DFT results

## molybdenum cobalt boride MoCo2B4 (Immm, orthorhombic)
RPBE results
remark: not checked against measurements
specific Sharvin conductance, (001) plane: 0.391 ×10¹⁵ S/m²
specific Sharvin conductance, (100) plane: 0.506 ×10¹⁵ S/m²
specific Sharvin conductance, (010) plane: 0.580 ×10¹⁵ S/m²
specific Sharvin conductance, (110) plane: 0.560 ×10¹⁵ S/m²
specific Sharvin conductance, (101) plane: 0.503 ×10¹⁵ S/m²
specific Sharvin conductance, (011) plane: 0.570 ×10¹⁵ S/m²

## Ca2Pt2Cd intermetallic (Immm, orthorhombic)
RPBE results
remark: not checked against measurements
specific Sharvin conductance, (111) plane: 0.531 ×10¹⁵ S/m²
orientation-averaged ballistic conductance per unit area: 0.494 ×10¹⁵ S/m²

## YMg2Cu9 intermetallic (P63/mmc, hexagonal), r²SCAN geometry
r²SCAN + SOC results
specific Sharvin conductance, (0001) plane: 0.757 ×10¹⁵ S/m²
specific Sharvin conductance, (10-10) plane: 0.421 ×10¹⁵ S/m²
specific Sharvin conductance, (11-20) plane: 0.434 ×10¹⁵ S/m²
specific Sharvin conductance, (10-11) plane: 0.460 ×10¹⁵ S/m²

## Ni3Sn4 intermetallic (C2/m, monoclinic)
r²SCAN + SOC results
remark: not checked against measurements
specific Sharvin conductance, (001) plane: 0.484 ×10¹⁵ S/m²
specific Sharvin conductance, (100) plane: 0.410 ×10¹⁵ S/m²
specific Sharvin conductance, (010) plane: 0.625 ×10¹⁵ S/m²
specific Sharvin conductance, (110) plane: 0.606 ×10¹⁵ S/m²
specific Sharvin conductance, (101) plane: 0.427 ×10¹⁵ S/m²
specific Sharvin conductance, (011) plane: 0.604 ×10¹⁵ S/m²

## CaAg2 intermetallic (Imma, orthorhombic)
HSE results
remark: not checked against measurements
specific Sharvin conductance, (111) plane: 0.546 ×10¹⁵ S/m²
orientation-averaged ballistic conductance per unit area: 0.509 ×10¹⁵ S/m²

## monoclinic cobalt monogermanide (C2/m, monoclinic)
GGA-PBEsol results
remark: not checked against measurements
specific Sharvin conductance, (111) plane: 0.810 ×10¹⁵ S/m²
orientation-averaged ballistic conductance per unit area: 0.642 ×10¹⁵ S/m²